DFT results

Formula, Space group, System, Functional, Remark, Average outward breathing displacement of the defect's nearest neighbours [Å], Maximum atomic displacement in the host lattice [Å]
Hf3SSe2Te3, "P3m1, trigonal", "neutral Va_{Se} defect (site 1 of 2), 36-site supercell", r²SCAN+D3(BJ), -, 0.025, 0.029
scandium ruthenium phosphide ScRuP, "P-62m, hexagonal", "neutral P_{Ru} defect, 27-site supercell", PBEsol, -, 0.007, 0.308
Co5F5NaO3, "Cm, monoclinic", "neutral Va_{O} defect (site 3 of 3), 28-site supercell", PBE, not the ground state, -0.097, 0.240
GeSi3, "P3m1, trigonal", "neutral Va_{Si} defect (site 8 of 9), 36-site supercell", PBE, -, -0.215, 0.506